Computed values

r2SCAN+rVV10 gives MoO2Cl2 on fluorinated tetragonal (anatase) TiO2(001) with terminal F at 4.7 nm⁻² (adsorbed without dissociation, 0.78/nm²) (remark: not checked against measurements; the real surface's reconstruction is left out) an adsorbate binding energy Eb (more negative = stronger binding) of -1.45 eV.
r2SCAN+rVV10 on rev-vdW-DF2 geometries predicts that an ordered monolayer of the carboxylic acid C13H26O2 (R-COOH → RCOO* + ½ H2, R = dodecyl) on bare Ni(111) substrate (4.81 molecules/nm², 1 per cell) (remark: not checked against measurements) has a reaction energy per molecule relative to the uncoated surface and gas-phase molecules (negative = favorable) of -2.13 eV and a WF of the uncoated surface of 5.02 eV.
PBEsol on r2SCAN geometries gives Au diffusion by exchange with a vacancy in NbSi2 in P6222, #180 (Si-site substitutional–vacancy pair, vacancy also on the Si site) (remark: not checked against measurements; activation energies built on it missed their lab check) a migration energy along [001] of 0.86 eV, an Em (3D), upper bound of 1.01 eV and a highest transition-state energy among the impurity hops, referenced to the ground-state impurity–vacancy complex of 0.70 eV.
r2SCAN+rVV10 gives the etch step *Ta + *Cl → TaCl(g) (the Ta is an adatom, and takes Cl from the terrace) on Ta(110) + 0.8 Cl nm⁻² (terrace) (1.23 nm² supercell) a TS Bader partial charge on the reacting Cl atom of -0.72 e.
HISS predicts that Na_In in bixbyite In2O3 (In site surrounded by 6 O atoms averaging 2.18 Å away, m_tot(q = -1) = 1 μB, m_tot(q = -2) = 0 μB) (remark: one charge is never the lowest (negative U); such barriers missed their lab check, and real ones can be far lower) has a classical electron capture barrier at charge -1 from the configuration coordinate diagram of 0.04 eV and a Marcus barrier height for electron trapping at the defect with charge -1 of 0.07 eV.
DFT (r2SCAN) gives Sb diffusion in the Rh bulk (remark: this method missed its lab check) a Q = E_f + Em (E_f = 0 if no defect must form) of 3.36 eV.
HSE06 ΔSCF on r2SCAN geometries gives the Ti_Hf-N_O complex in m-HfO2 (charge +3, on the O site with 3 Hf at 2.04 to 2.14 Å, atom: O with 1 N at 1.46 Å, 1 Ti at 1.97 Å and 2 Hf at 2.40 to 2.75 Å, 1.5 Å from the defect) (remark: such values missed their lab check) an O 1s binding energy shift with respect to the corresponding site in the pristine bulk of 3.07 eV and an O 1s XPS chemical shift vs. the mean of all oxygen sites in the defect-free crystal of 2.81 eV.
HSE06 on r2SCAN geometries predicts that an O atom (bonded to 1 Ga and 2 Zn at 1.81 to 2.00 Å) in amorphous Ga-Zn oxide (Ga:Zn = 1:2) (defect-free, quenched sample 5) (remark: such values missed their lab check; a learned potential made the glass; the sign means little, as η is near 1) has a ¹⁷O NMR quadrupolar coupling parameter C_Q of -5.03 MHz.